Simulation summary

| Crystal | Case | Method | Remark | per-cell infrared absorption intensity for light polarized normal to the surface [km/mol] |
|---|---|---|---|---|
| OH-terminated α-cristobalite SiO₂(101) with 4.9 single Si-OH groups per nm² | band of the O-H stretch of hydrogen-bonded OH bonded to Si (the higher in wavenumber of 2 such; one mode per cell) at the reacting site before the step Ta-O-H* + HfCl4 → Ta-O-HfCl3* + HCl (earlier: TaCl5 binds at O-H and loses Cl as HCl, then H2O replaces the grafted group's Cl with OH, releasing HCl (four times)), lateral cell size 1.6 nm² | r2SCAN+rVV10 | not checked against measurements | 14 |